optB88-vdW on rev-vdW-DF2 geometries gives an ordered monolayer of the carboxylic acid C13H23F3O2 (R-COOH → RCOO* + ½ H2, R = 12,12,12-trifluorododecyl) on bare Rh(111) (3.22 molecules per nm², 1 per cell) (remark: not checked against measurements) a SAM formation energy per molecule vs the unfunctionalized surface and gas-phase precursor (negative if exothermic) of -2.26 eV.

r2SCAN meta-GGA gives Pt migration by the vacancy mechanism in Mo3Si [Pm-3n] (on Mo's site, paired with a vacancy of Mo) a Bader charge of Pt in the lowest-energy configuration of -1.03 e, a magnetic moment of Pt in the lowest-energy state of 0 μ_B, a relaxation volume in the lowest-energy state of -6.5 Å3, a minimum Pt-Si distance in the ground state of 2.53 Å and a minimum Pt-Mo distance in the ground state of 2.73 Å.

transition-state theory with Eckart tunneling on CCSD(T)//ωB97X-D3(BJ) gives the gas-phase protonolysis SiH₂(N(CH₃)₂)(OCH₃) + CH₃OH → SiH(N(CH₃)₂)(OCH₃)₂ + H₂ (remark: the same calculation in ωB97M-V missed its lab check on rates) a log10(k_∞/cm³ molecule⁻¹ s⁻¹) at 100 °C of -30.0, a log10(k_∞/cm³ molecule⁻¹ s⁻¹) at 200 °C of -26.9, a log10(k_∞/cm³ molecule⁻¹ s⁻¹) at 300 °C of -24.8 and a log10(k_∞/cm³ molecule⁻¹ s⁻¹) at 400 °C of -23.3.

r2SCAN molecular dynamics predicts that the recoil ejection of HfCl2 from the surface of OH-covered amorphous HfO₂ (6.7 nm⁻²) whose OH was then replaced by Cl at 3.3 nm⁻² (whole HfCl₂ group kicked away from the surface along its normal, ligands shared with neighbours included, 5 Hf-O and 2 Cl-Hf surface bonds, Hf 3.39 Å below the topmost atom, 1.19 nm² slab cell at 0 K) (remark: not checked against measurements; a learned potential made the glass) has an estimated outward kinetic energy E_k retained by HfCl₂(OH)₂ after ejection by a recoil of 20.24 eV of 1.22 eV, an estimated outward kinetic energy E_k retained by HfCl₂(OH)₂ after ejection by a recoil of 22.77 eV of 2.87 eV and an estimated outward kinetic energy E_k retained by HfCl₂(OH)₂ after ejection by a recoil of 28.97 eV of 7.78 eV.

HSE06 hybrid DFT predicts that the (Ti_Hf–V_O) defect complex in zircon-type HfSiO₄ (charge +1, spin 1/2, about Cs symmetry, nucleus: Hf with 8 O at 2.11 to 2.27 Å, 3.62 Å from the atom with the most spin) (remark: hardly checked against measurements for such a metal; the isotropic part lacks core polarization) has a hafnium-177 hyperfine interaction tensor eigenvalue closest to zero of 7.90 MHz, a ¹⁷⁷Hf principal hyperfine coupling constant (middle by magnitude) of 8.07 MHz and a ¹⁷⁷Hf A-tensor eigenvalue of largest magnitude of 9.25 MHz.

ωB97M-V/C-PCM//B3LYP-D4 with no outer waters and a literature proton hydration energy predicts that the conversion of aqueous [Zn(C₃H₄N₂)₂(H₂O)₄]²⁺ to [Zn(C₃H₄N₂)₂(OH)(H₂O)]⁺ and H⁺ accompanied by loss of 2 H₂O molecules (ligand, in any protonation state: imidazole) (remark: the same calculation in ωB97M-V/SMD missed its lab check) has a −log₁₀ K_a (T = 25 °C) of 5.4.

ωB97X-D3(BJ) gives the product complex of the gas-phase protolysis RhClI2 + HI → RhI3 + HCl (singlet) a length of the Rh–Cl bond that is cleaved in the reaction of 2.52 Å, a rhodium-chlorine bond order from Mayer analysis for the bond that the reaction breaks of 0.39, a length of the H–I bond that is cleaved in the reaction of 2.79 Å, a hydrogen-iodine bond order from Mayer analysis for the bond that the reaction breaks of 0.05, a Rh–I distance (bond formed in the reaction) of 2.48 Å and a Mayer bond index of the Rh-I bond that the reaction creates of 1.11.

r2SCAN meta-GGA predicts that Y on Al's site next to a vacancy of O in α-Al2O3 [R-3c] (net spin 0 μB at charge 0 and 1 μB at charge -1) (remark: such values missed their lab check) has a Franck–Condon relaxation energy in charge state 0 after a vertical transition from charge state -1 of 1.23 eV, a dimensionless Huang–Rhys coupling constant S for the defect relaxing in charge state 0 from its charge -1 geometry of 23, a ħΩ (charge 0, 0/-1 configuration coordinate) of 44 meV, a Franck–Condon relaxation energy in charge state -1 after a vertical transition from charge state 0 of 1.25 eV, a dimensionless Huang–Rhys coupling constant S for the defect relaxing in charge state -1 from its charge 0 geometry of 22 and a ħΩ (charge -1, 0/-1 configuration coordinate) of 45 meV.

DD-PBE0 on HSE06 geometries gives Tc on Sn's site in rutile SnO2 [P42/mnm] (charge +1, spin 1, about C2h symmetry, nucleus: Sn with 6 O at 2.05 to 2.13 Å, 3.74 Å from the atom with the most spin, mean of 2 alike) a Voronoi spin population of the atom of 0.003 electrons.

r2SCAN meta-GGA predicts that a monolayer of In₂SSe₂ adopting the α-In₂Se₃ structure, layer sequence Se–In–Se–In–S from top to bottom (polarization-flipped form with the fourfold metal on top, at the lattice of the polar form with the fourfold metal at the bottom) (remark: not checked against measurements) has an absolute VBM position (referenced to the vacuum above) of -5.481 eV and a conduction band edge with respect to the vacuum level above the slab of -4.069 eV.

ωB97M-V/SMD//B3LYP-D4 predicts that the cleavage of the Si-N bond in Si(NHSiH₃)F₂-NHSiH₃ (Si3N4 cluster model) by aqueous F⁻ in the presence of NH₄⁺ (microsolvated by 3 additional H2O, c(preassociated etchant) = 1 mol/L, associative path) (remark: this method missed its lab check) has a relative free energy ΔG of the adduct INT3 at 25 °C with the separated reactants as reference of 21.3 kJ/mol, a TS4 Gibbs energy ΔG referenced to the separate reactants at 25 °C (Si–N bond rupture) of 34.0 kJ/mol and a Gibbs energy ΔG of the post-reactive complex relative to the reactants at infinite separation (25 °C) of -36.5 kJ/mol.

r2SCAN molecular dynamics predicts that one impact of a neutral 50 eV Ar atom on α-quartz SiO₂(0001) with 9.7 geminal silanols per nm² after 6.3 OH per nm² were exchanged for Cl (normal incidence, aimed 0.1 Å from the highest Si atom, on a line passing 1.97 Å from Cl 2.7 Å above the top and 1.32 Å from H 1.7 Å above the top, slab at 0 K, depth measured below the host's highest atom, negative above it) (remark: the total energy wasn't well conserved; one trajectory, not a mean) has a ΔE_pot at 493.9 fs of 11.14 eV and a ΔE_pot at 534.7 fs of 10.44 eV.

r2SCAN ΔSCF predicts that an O atom (neighbours Ga at 1.84 Å (which has 4 O), Ga at 1.85 Å (4 O), Zn at 1.93 Å (4 O); 3.76 Å from the defect) at an O vacancy (charge +2; the missing O was bonded to 2 Ga and 1 Zn; nearest metals Ga at 1.9 Å, Zn at 2.0 Å, Ga at 2.7 Å, Ga at 3.3 Å and Zn at 3.4 Å) in amorphous gallium-zinc oxide (1:1 Ga:Zn) (remark: not checked against measurements; a learned potential made the glass; without the cell's charged background, about 0.2 eV higher per unit of positive charge) has an O 1s XPS binding energy shift vs. the mean over O atoms in the defect-free film of 0.22 eV.

r2SCAN+rVV10 gives a free-standing (100) slab of polar orthorhombic (Pca21) HfO₂ with 6 cation layers (polar axis along c, 1×2 cell, no passivation, 1 Hf replaced by Al and 1 O replaced by F per 51 Å² cell, dopants in the second cation layer from the surface) (remark: not checked against measurements; includes a lasting rearrangement of the host) a site-averaged aluminum effective coordination number of 5.9, an average nearest-neighbor bond length of Al of 1.901 Å, an average Bader charge on the aluminum atoms of 2.53 e, a mean F–cation coordination number of 2, an average nearest-neighbor bond length of F of 2.060 Å and an average Bader charge on the fluorine atoms of -0.86 e.

r2SCAN meta-GGA gives an O atom (bonded to 1 In and 2 Ga; 3.49 Å from the defect) (the higher in coupling of 2 such) at interstitial H (charge -1; as a hydroxyl; nearest metals Ga at 2.3 Å, Ga at 2.5 Å, Ga at 2.5 Å, Ga at 2.9 Å and In at 3.3 Å) in a-In–Ga–Zn–O with cation ratio In:Ga:Zn = 1:4:1 (remark: such values missed their lab check; a learned potential made the glass; metals trap two of the electrons, and in HSE06 such forms are almost never as stable as charge +1; includes a lasting rearrangement of the glass) a ¹⁷O NMR quadrupolar coupling parameter C_Q of 5.25 MHz and an asymmetry parameter of the nuclear quadrupole interaction of 0.86.

RPBE//rev-vdW-DF2 predicts that the reaction Pt(CH3)2(CO)2* → Pt(CH3)(CO)2* + CH3* on Si-terminated PtSi(011) (axes b < a < c) precovered with 3.8 CH3 per nm² (in-plane cell area 1.58 nm²) (remark: the reactant is unbound in this method, so this means little) has an E_TS − E_IS, with the adsorbed reactant as initial state of 0.53 eV.

rev-vdW-DF2//r2SCAN+rVV10 gives the removal of one surface atom as SiI(g) on hexagonal 4H-SiC(112̄0), initially bare, with I adsorbed at 7.5 per nm² (surface area of 1.07 nm² per cell) (remark: not checked against measurements; an upper bound) an energy cost of removal at the easiest site found, with any ligands abstracted from the surface of 7.38 eV.

HSE06-D3(BJ)//r2SCAN+rVV10 predicts that the etch step (*Si)2SiI2 + HI(g) → (*Si)SiI3 + *SiH (HI breaking the Si-Si back bond; once the site has reacted with 1 HI) on H-terminated Si(111) (one H per surface Si atom) (simulation cell of 1.15 nm²) (remark: not checked against measurements; other bonds change too) has a reaction energy ΔE_r (product relative to isolated reactants) of 1.34 eV.

RPBE on r2SCAN geometries gives a Nbᵢ center in hexagonal HfB₂ [P6/mmm, no. 191] (remark: not checked against measurements; may not be converged with the cell's size; it pushes an atom of B off its site) a dissolution energy of Nb, referenced to bulk Nb of 13.71 eV.

rev-vdW-DF2 gives the reaction Mo((CH3)3CN)2(N(CH3)2)2* → Mo((CH3)3CN)2(N(CH3)2)* + N(CH3)2* on Si-terminated tetragonal MoSi2(112) precovered with 4.8 Cl per nm² (1.65 nm² cell) (remark: the surface itself rearranges; the layer rearranges into a higher form than its reference, and a lower one may exist) a length of the breaking Mo-N bond in the transition state of 3.45 Å, a ν_imag of the transition state (magnitude, slab frozen) of 150 cm^-1, a net adsorbate charge at the transition state from Bader analysis of -0.96 e and a ΔZPE‡ (forward) of -0.03 eV.

r2SCAN meta-GGA gives an extra Be atom in porous organosilicate glass (SiCOH) with two methyl groups to three Si (charge +1, Fermi level at mid-gap, mean over cells' lowest sites) (remark: not checked against measurements; the glass is a bond-switching model) a heat of solution relative to bulk Be of 2.00 eV and a dissolution energy with respect to a free Be atom of -1.79 eV.

LAK on r2SCAN geometries predicts that an O atom (neighbours Zn at 1.96 Å (which has 4 O), In at 2.09 Å (5 O), Zn at 2.12 Å (5 O), In at 2.19 Å (4 O); 3.59 Å from the defect) at an O vacancy holding one H (charge 0; as H on metal; the missing O was bonded to 3 In; nearest metals In at 2.1 Å, In at 2.2 Å, In at 2.8 Å, In at 3.5 Å and Zn at 3.6 Å) in amorphous indium-zinc oxide (1:5 In:Zn) (remark: a learned potential made the glass; it may ionize in a larger cell; this form is never the stable one in HSE06) has a local s spin magnetization inside the PAW sphere of 0.005 electrons and an on-site p spin magnetisation within the PAW radius of 0.052 electrons.

DLPNO-CCSD(T)/CBS//B3LYP-D4 plus ωB97M-V/SMD solvation predicts that the aqueous cleavage of the Si-Si bond of Si(SiH3)(OH)2-SiH3 (a cluster model of silicon) by HF (2 further explicit waters, etchant at 1 mol/L, associative path) (remark: this method missed its lab check; the change with temperature is unreliable) has a log10 k (Eyring, per bond, k in s⁻¹, 80 °C, 1 M etchant) of -2.3.

DFT (PBEsol) predicts that Sn_Al at the Σ5 (310)[001] STGB of CsCl-type IrAl (A = 0.85 nm² per solute) (remark: not checked against measurements) has a solute segregation energy to the energetically preferred site from a substitutional site in bulk IrAl (negative if bound) of -1.88 eV.

ωB97M-V//ωB97X-D3(BJ) gives an intermediate in the gas-phase formation of Ir(SiH₂Cl)Cl₄ from IrCl₃ and SiH₂Cl₂ via oxidative addition (triplet, with both the old and the new bonds, off the path) (remark: not checked against measurements; strong spin-orbit coupling is left out) a H_rel (298 K, separated reactants as zero) of -39.7 kJ/mol.

HSE06 hybrid DFT predicts that a Mnᵢ center in zinc-blende Si₀.₅Ge₀.₅ [F4̄3m, no. 216] (an ordered alloy, charge +1, spin 2, about C3v symmetry, nucleus: Si with 4 Ge at 2.39 to 2.46 Å and 1 Mn at 2.52 Å, 2.52 Å from the atom with the most spin, mean of 3 alike) has a Voronoi spin population of the atom of 0.025 electrons, an integrated s spin density inside the atomic PAW sphere of -0.003 electrons, a spin-up minus spin-down p occupation in the atom's PAW sphere of 0.005 electrons and a d-projected spin magnetization within the atom's PAW sphere of 0.003 electrons.

PBEsol ΔSCF on r2SCAN+rVV10 geometries gives a W atom (in C10H24N3W; bonded to 3 N, and to Mo of the surface) of reacted W(NtBu)2(NMe2)2 (split into C10H24N3W (on Mo) and C2H6N (on Mo)) on pristine Mo(110) (adsorbed at an areal density of 0.65/nm²) (remark: not checked against measurements; other products may be lower; less sure for a transition metal in a compound) a core-level W 4f7/2 binding-energy shift (relative to W bonded to 4 N in gaseous W(NtBu)2(NMe2)2, after adding the adsorbate-free surface's work function) of -1.29 eV.

a collision-limit estimate on ωB97M(2)//PBE0-D3(BJ) gives the gas-phase reaction La(OAc)3 → La(OAc)2 + OAc (remark: not checked against measurements) a log₁₀ of the upper-bound high-pressure-limit rate coefficient in s⁻¹ at 200 °C of -44.8, a log₁₀ of the upper-bound high-pressure-limit rate coefficient in s⁻¹ at 300 °C of -33.5 and a log₁₀ of the upper-bound high-pressure-limit rate coefficient in s⁻¹ at 400 °C of -25.6.

r2SCAN meta-GGA predicts that a Ga atom (bonded to 4 O; 3.63 Å from the defect) at interstitial H (charge -1; as H on metal; nearest metals Zn at 1.8 Å, Ga at 1.8 Å, Zn at 2.2 Å, Zn at 2.5 Å and Zn at 2.7 Å) in a-In–Ga–Zn–O with cation ratio In:Ga:Zn = 1:1:4 (remark: such values missed their lab check; a learned potential made the glass; usually not the lowest form at this charge; the sign means little, as η is near 1) has a ⁷¹Ga C_Q of -11.4 MHz and an asymmetry parameter of the nuclear quadrupole interaction of 0.96.

r2SCAN with HSE06 band edges gives a Mnᵢ center in CuAu-I Ga₀.₅Al₀.₅As (alloy with ordered site occupancies) (remark: a lower state may be missing; such peaks were too low in GaN) a free-to-bound emission peak (radiative hole capture, initial q = +1) of 0.46 eV.

r2SCAN-D4/SMD//B3LYP-D4 gives the oxidation of the Ge–Ge bond in the Ge model cluster GeH(OH)₂-GeH₃ by aqueous H₂SO₅ (3 explicit H2O added, c(etchant) = 1 mol/L, etchant parts already associated, alternative path other than the lowest, multistep oxidation) (remark: this method missed its lab check; ωB97M-V's barriers for Ge and SiGe are far above those from measured etch rates) an overall free-energy barrier ΔG‡ (25 °C, largest climb from the reactants or any earlier minimum) of 48.4 kJ/mol.

binary-encounter-Bethe (BEB) theory on Hartree-Fock orbitals with an ωB97M-V threshold gives gaseous ReO3 (name: rhenium trioxide) (remark: not checked against measurements; its ionization threshold is unsure) a total ionisation cross section σ_ion for 12 eV electrons of 0.0532 Å², a total ionisation cross section σ_ion for 15 eV electrons of 0.358 Å² and a total ionisation cross section σ_ion for 20 eV electrons of 1.56 Å².